Computed values

Ag3 Pt1(213) surface (space group No. 139) | r²SCAN | work function φ 4.57 eV
C7 Pt2 Ta8(0001) surface (space group No. 166) | r²SCAN | work function φ 4.41 eV
N2 Sc1 Ti1(100) surface (space group No. 141) | r²SCAN | work function φ 2.36 eV
Co3 Ta1(20-21) surface (space group No. 194) | r²SCAN | work function φ 4.64 eV
Ni3 Rh2(015) surface (space group No. 71) | r²SCAN | work function φ 4.92 eV
τ-boride Ta$_{2}$Ni$_{21}$B$_{6}$(311) surface, without spin polarization | r²SCAN | work function φ 4.91 eV
SrAcS2 (space group R-3m), (10-17) surface | r²SCAN | work function φ 2.39 eV
O6 Rh1 Tc2(20-21) surface (space group No. 162) | r²SCAN | work function φ 5.46 eV
Ti5CuAl3 (space group P63/mcm), (11-22) surface | r²SCAN | work function φ 4.16 eV
Ba2 In1 N1(151) surface (space group No. 63) | r2SCAN+rVV10 | work function φ 1.84 eV
Fe1 Rh2 Zn1(331) surface (space group No. 225) | r²SCAN | work function φ 4.49 eV
Mn1 N2 Ta1(112) surface (space group No. 63) | r2SCAN+rVV10 | work function φ 4.26 eV
B2 Ni7 Sc3(11-24) surface (space group No. 194), without spin polarization | GGA-PBEsol | work function φ 4.15 eV
Pd2 Rh1 Te3(013) surface (space group No. 62) | r²SCAN | work function φ 4.93 eV
La2 Ru2 Tm3(111) surface (space group No. 2) | r²SCAN | work function φ 2.48 eV
ordered K$_{0.25}$Na$_{0.75}$(11-20) surface (space group No. 194) | r²SCAN | work function φ 2.56 eV
Al1 Ge2 Se6(001) surface (space group No. 21) | r2SCAN+rVV10 | work function φ 5.54 eV
Pd12 Ti1(211) surface (space group No. 204) | r²SCAN | work function φ 4.73 eV
Hf3ZrN2 (space group C2/m), (112) surface | r²SCAN | work function φ 3.91 eV
B12 Hf4 Hg2 Li1 Sc2(0001) surface (space group No. 164) | r²SCAN | work function φ 4.33 eV
ordered Hf$_{1.5}$Zr$_{2.5}$N(021) surface (space group No. 72) | r²SCAN | work function φ 3.72 eV
Zr4C2SCl3 (space group P-3m1), (0001) surface | r²SCAN | work function φ 4.99 eV
Ge1 Mn1(110) surface (space group No. 198) | r²SCAN | work function φ 4.68 eV
Ba2 Cu1 Si3(10-11) surface (space group No. 191) | r2SCAN+rVV10 | work function φ 2.78 eV